According to B2GP-PLYP-D3(BJ)//ωB97X-D3(BJ), the gas-phase dissociative ionization e⁻ + Sr(C5Me5) → Sr + C5Me5⁺ + 2 e⁻ (remark: not checked against measurements) has a 0 K thermochemical threshold energy of 9.43 eV.